First-principles data

short-circuited W(110)/ZrO2(001)/W(110) capacitor with a polar Pca2_1 film, 8 cation planes thick, bcc W strained to fit the film, abrupt single-domain model, polarization counted from cubic fluorite, with 1/2 H added for each outermost cation at its top interface, polarized toward the top interface, planes counted from the interface that the polarization points away from
functional: r²SCAN+rVV10
remark: not checked against measurements
mean net Bader charge on the cations of cation layer 1: 2.46 e
mean net Bader charge on the cations of cation layer 2: 2.68 e
mean net Bader charge on the cations of cation layer 3: 2.68 e
mean net Bader charge on the cations of cation layer 4: 2.68 e
mean net Bader charge on the cations of cation layer 5: 2.68 e
mean net Bader charge on the cations of cation layer 6: 2.68 e

bare W(110), Cl atom (bonded to 3 W of the surface; one of 2 alike) of the adsorbed product of the step TiCl3* → TiCl2* + Cl* (earlier: TiCl4 dissociates at its bond to Cl), coverage 0.88 per nm²
functional: RPBE ΔSCF on r²SCAN+rVV10 geometries
remark: its lab check passed, but had no case like this; the product may have lower forms
Cl 2p3/2 binding energy (referenced to the Fermi level, calibrated to one measured line): 199.55 eV

substitutional Ti on the Ta site 0.6 Å below the N-terminated ε-TaN(10-11) surface
functional: rev-vdW-DF2
remark: this method missed its lab check on pure metals
substitutional energy of Ti at the Ta site (μ_Ti and μ_Ta from the pure solids): -1.31 eV
ΔE_seg (this site minus the equivalent site at 3.7 Å depth): -0.28 eV

polar orthorhombic (Pca21) Hf0.25Zr0.75O2 with Ga on 6.25% of the cation sites and compensating vacancies on 1.56% of the O sites, stress-free, one quasi-random Zr23Hf7Ga2O63 cell, single domain, axis 1 the long one and 3 along the polarization as counted from fluorite
functional: DFT (LDA)
remark: not checked against measurements
stiffness coefficient C11: 353 GPa
stiffness coefficient C22: 395 GPa
stiffness coefficient C33: 396 GPa
stiffness coefficient C23: 139 GPa
stiffness coefficient C13: 119 GPa
stiffness coefficient C12: 150 GPa

α-cristobalite SiO2(101) with 4.9 single silanols per nm², band of the bend of OH bonded to Hf and In (one mode per cell) at the reacting site after the step Hf-O-H* + InMe3 → Hf-O-InMe2* + CH4 (earlier: HfCl4 binds at O-H and loses Cl as HCl, then H2O replaces the grafted group's Cl with OH, releasing HCl (three times)), 1.6 nm² cell
functional: rev-vdW-DF2
remark: such values missed their lab check in r2SCAN+rVV10; the product may have lower forms
ω_harm: 627 cm-1

perovskite SrTiO3 with 2 Nd for Sr and 2 Al for Ti in 8 formula units, one quasi-random cell, stress-free, space group Cm, pseudocubic axes a ≤ b ≤ c, single domain at 0 K and fixed strain
functional: DFT-PBEsol
remark: the same calculation in r2SCAN+rVV10 missed its lab check; functionals disagree on whether it's polar; the cell is polar, so this may be a frozen ferroelectric's response; omits the quantum motion that keeps real SrTiO3 non-polar
mean static relative permittivity: 144
static εr (E ∥ a): 145
b-axis static dielectric constant: 144
static permittivity εc: 144

Rh(cod)Cp adsorbed on Rh(100), cod: 1,5-cyclooctadiene
functional: rev-vdW-DF2
remark: this method missed its lab check
formation energy (against Rh(cod)Cp(g)): -1.98 eV
E_f [reference phases: Rh(s), CH4(g), H2(g)]: 11.95 eV

amorphous InGaZnO_x (In/Ga/Zn molar ratio 4/1/1), O atom (bonded to 2 In and 1 Zn; 3.12 Å from the defect) at interstitial H (charge +1; as a hydroxyl; nearest metals Ga at 2.6 Å, In at 2.6 Å, In at 2.8 Å, In at 3.0 Å and In at 3.3 Å)
functional: HSE06 on r²SCAN geometries
remark: such values missed their lab check; a learned potential made the glass; the structure isn't a minimum in HSE06; includes a lasting rearrangement of the glass
C_Q (e²qQ/h) of ¹⁷O: 4.63 MHz

reactant complex of the gas-phase protolysis WH2Cp2 + CH3CH2OH → WH2(CH3CH2O)Cp + CpH, multiplicity: singlet
functional: ωB97X-D3(BJ)
W-C bond length (bond that breaks during the reaction): 2.23 Å
W-C MBO (bond broken on reaction): 2.52
H-O bond length (bond that breaks during the reaction): 0.98 Å
H-O MBO (bond broken on reaction): 0.92
W–O distance (bond formed in the reaction): 3.70 Å
W-O Mayer bond order (bond formed by the reaction): 0.00

SiO2 on InGaZnO4 (both amorphous), O atom (bonded to 1 Si at 1.63 Å and 2 In at 2.10 to 2.47 Å; 2.9 Å from the defect's centre; 1.5 Å into the amorphous InGaZnO4 from the interface) at an O vacancy with added N (charge 0; spin moment 1 μB; 1.3 Å into the amorphous InGaZnO4 from the interface) in a stack
functional: PBEsol ΔSCF on HSE06 geometries
remark: atoms' shifts narrowly missed their lab check; one small model of the interface; the mean of any spin-split line
change in the same atom's O 1s binding energy on introducing the defect: -0.28 eV

hydroxyl-covered monoclinic HfO2(001) with 7.6 bridged OH groups per nm², band of the O-H stretch of weakly hydrogen-bonded OH bonded to two Hf (one mode per cell) at the reacting site after the step O-H* + MoO2Cl2 → O-MoO2Cl* + HCl, 1.1 nm² surface cell
functional: r²SCAN+rVV10
remark: not checked against measurements; the product may have lower forms
absolute IR intensity A per cell (E-field perpendicular to the surface): 33 km/mol

amorphous In2O3, In atom (bonded to 6 O; 2.78 Å from the defect) at an O vacancy (charge +2; the missing O was bonded to 4 In; nearest metals In at 2.2 Å, In at 2.6 Å, In at 2.7 Å, In at 2.8 Å and In at 3.6 Å)
functional: HSE06 on r²SCAN geometries
remark: such values missed their lab check, which had only other elements; a learned potential made the glass; includes a lasting rearrangement of the glass
¹¹⁵In nuclear quadrupole coupling constant (C_Q): 191 MHz

clean Ni(111), ordered monolayer of the phosphonic acid C12H24F3O3P (R-PO(OH)2 → RPO3H* + ½ H2, R = 12,12,12-trifluorododecyl), surface density 4.81 molecules per nm², 1 in each cell
functional: rev-vdW-DF2
remark: this kind of calculation missed its lab check; such tilts were far too large
tail-group tilt (from surface normal): 21 deg

tungsten disulfide, S knock-on, 2H, bonded to 3 W, 150 atoms at 0 K, r2SCAN+rVV10 lattice, kick [-1 0.24 0.76 0.03], 38° off bond, 0.9 Å impact parameter with the S atom 3.0 Å ahead, one run after a 20.6 eV kick
functional: r²SCAN molecular dynamics
ΔE_pot at 4.07 fs (relative to the pristine crystal): 1.59 eV
ΔE_pot at 5.13 fs (relative to the pristine crystal): 2.58 eV
ΔE_pot at 8.5 fs (relative to the pristine crystal): 6.78 eV
ΔE_pot at 12.44 fs (relative to the pristine crystal): 9.86 eV
ΔE_pot at 18.28 fs (relative to the pristine crystal): 8.58 eV
ΔE_pot at 27.07 fs (relative to the pristine crystal): 7.90 eV

TiAl [P4/mmm], L10 structure, in uniaxial strain normal to (001), lateral lattice held
functional: RPBE
remark: past the first instability in r2SCAN
true stress at 24% elongation: 23.0 GPa
true stress at 27% elongation: 24.1 GPa
true stress at 30% elongation: 24.7 GPa
true stress at 33% elongation: 25.0 GPa
true stress at 36% elongation: 25.0 GPa
true stress at 39% elongation: 24.7 GPa

a Si dangling bond (backed by three O) near the interface of SiO2 on Si(001) (model 4), 3.3 Å into the amorphous SiO2 from interface 1, total charge +1, reaction: Si-H + H on an anion → bare Si + H2
functional: HISS + transition-state theory with a kT/h prefactor
remark: one path at one site in one model; the same calculation in HSE06 missed its lab check
base-10 logarithm of the zero-point-corrected forward rate in s⁻¹ at 125 °C: 0.6
base-10 logarithm of the zero-point-corrected forward rate in s⁻¹ at 400 °C: 5.8
common logarithm of the zero-point-corrected back-reaction rate in s⁻¹ at 125 °C: 9.4
common logarithm of the zero-point-corrected back-reaction rate in s⁻¹ at 400 °C: 11.1

silicon carbide [P63mc, no. 186], Si knock-on, polytype 4H, PKA site: one of the inequivalent sites, coordination: 4 C, cell: 192 atoms, 0 K, recoil angle: ~3° to [000-1] and 68° to a bonded neighbor's direction, impact parameter: 0.2 Å to C at 3.1 Å along the recoil axis, recoil energy: 42.8 eV, one trajectory
functional: r²SCAN molecular dynamics
PKA displacement magnitude Δr(t = 3.28 fs): 0.56 Å
PKA displacement magnitude Δr(t = 5.27 fs): 0.88 Å
PKA displacement magnitude Δr(t = 7.32 fs): 1.21 Å
PKA displacement magnitude Δr(t = 10.88 fs): 1.73 Å
PKA displacement magnitude Δr(t = 16.62 fs): 2.17 Å
PKA displacement magnitude Δr(t = 24.49 fs): 2.31 Å

indium gallium oxide (amorphous, 1 In per 2 Ga), Ga atom (with a share of the trapped electrons; neighbours O at 1.86, 2.02 and 2.02 Å; nearest metal In at 2.64 Å; 4.79 Å from the defect) at interstitial H (charge -1; as a hydroxyl; nearest metals Ga at 2.4 Å, Ga at 2.5 Å, Ga at 2.8 Å, In at 2.9 Å and In at 3.2 Å)
functional: HSE06 on r²SCAN geometries
remark: such values missed their lab check; a learned potential made the glass; metals trap two of the electrons, and in HSE06 such forms are almost never as stable as charge +1; includes a lasting rearrangement of the glass
quadrupole interaction constant C_Q of the ⁷¹Ga nucleus: -38.4 MHz
EFG asymmetry parameter η: 0.08

the reaction TiCpCl3* + H* → TiCpCl2* + HCl* on Si-terminated TiSi(210) (axes b < c < a)
functional: r²SCAN+rVV10//rev-vdW-DF2
remark: the same calculation in rev-vdW-DF2 missed its lab check; only an estimate, as no saddle converged
E_act vs. separately adsorbed reactants: 1.66 eV

Ag [Fm-3m], free-standing 0.71 nm thick (111) film, 3 atomic layers, with 6.9 O atoms/nm² adsorbed in an ordered layer on the top face
functional: DFT-r2SCAN
remark: magnetic here, unlike the bulk, perhaps spuriously
relaxed d_1,2 (top layer = 1): 2.358 Å
relaxed d_2,3 (top layer = 1): 2.343 Å

clean Si(001)-2×1, reaction H2S(g) → SH* + H* (dissociative adsorption) at neighbouring atoms of two dimers in one row (bare Si and bare Si), 2.36 nm² cell
functional: r²SCAN+rVV10
remark: not checked against measurements
precursor-state adsorption energy before reaction (negative = bound): -1.01 eV

o-Hf0.5Zr0.5O2(100)/a-SiO2 heterostructure, O vacancy with added 2 H (charge 0; 0.9 Å into the orthorhombic Hf0.5Zr0.5O2 from the interface; nearest its centre are H at 0.8 Å, H at 0.9 Å and Zr at 1.7 Å) in a stack
functional: PBEsol on HSE06 geometries
remark: atoms' shifts narrowly missed their lab check; one small model of the interface; the alloy is an ordered stand-in
initial-state O 1s binding energy shift due to the defect, for a single atom 2.9 Å from the defect centre: 0.03 eV
initial-state O 1s core-electron binding energy shift (ΔCEBE) induced by the defect on one atom lying 3.0 Å from its centre, the lower in value of 2 classes at that radius: 0.10 eV
initial-state ΔBE(O 1s) due to the defect (single atom, higher ΔBE of 2 site types 3.0 Å from defect center): 0.16 eV
mean initial-state O 1s core-level shift (CLS) in binding energy due to the defect for 2 atoms at 3.1 Å from its centre (lower in value of 2 inequivalent sets there): -0.22 eV
initial-state ΔBE(O 1s) due to the defect (single atom, higher ΔBE of 2 site types 3.1 Å from defect center): -0.08 eV
defect-induced initial-state Si 2p binding-energy shift averaged over 2 atoms 3.1 Å from the defect center: 0.01 eV

zirconium silicate [I41/amd, no. 141], Zr-site La neighboring Zr-site Y (La_Zr–Y_Zr), charge 0, spin 1, about C1 symmetry, nucleus: O with 1 Si at 1.62 Å, 1 Zr at 2.17 Å and 1 Y at 2.62 Å, 6.99 Å from the atom with the most spin
functional: DD-PBE0 on HSE06 geometries
remark: the defect's images may have set the spin's place
isotropic hyperfine interaction with the oxygen-17 nucleus: -16.2 MHz
anisotropic ¹⁷O hyperfine coupling constant b (A∥ = a + 2b): -40.2 MHz
nuclear quadrupole coupling constant of ¹⁷O: -8.76 MHz
spin-up minus spin-down electron count in the atom's Voronoi cell: 0.491 electrons

Cu [Fm-3m], adsorbed atomic I on the (100) surface, unreconstructed, with the step along [011], on the vicinal (9 -1 1) surface with terraces 11.4 Å wide, one I per 7.6 Å of step
functional: RPBE on rescaled PBEsol geometries
remark: the same calculation in r2SCAN+rVV10 missed its lab check
E_terrace − E_step (total energies at the most stable site of each kind, positive if the step is preferred): 0.06 eV
shift in step-edge energy per unit length for terrace-to-step transfer of iodine: -7 meV/Å
base-10 logarithm of the occupation of the most favourable step site relative to the most favourable terrace site (dilute Boltzmann approximation, 25 °C): 1.0
base-10 logarithm of the occupation of the most favourable step site relative to the most favourable terrace site (dilute Boltzmann approximation, 200 °C): 0.6
base-10 logarithm of the occupation of the most favourable step site relative to the most favourable terrace site (dilute Boltzmann approximation, 400 °C): 0.4